First-principles data

We ran ωB97M-V/SMD//B3LYP-D4 with no outer waters on aqueous-phase [Cr(C2H5O7P2)(H2O)4] (octahedral, quartet, ligand bound by 2 phosphoryl O, protonated at alcohol O and phosphoryl O; ligand, in any protonation state: 1-hydroxyethane-1,1-diphosphonate) and found that its minimum Wiberg bond index between Cr and the ligand's phosphoryl O is 0.47, its highest Wiberg index of the Cr–O(phosphoryl) bonds to the ligand is 0.53, its minimum Cr–water Wiberg bond order is 0.28 and its highest Wiberg bond index (WBI) between Cr and a coordinated water molecule is 0.36.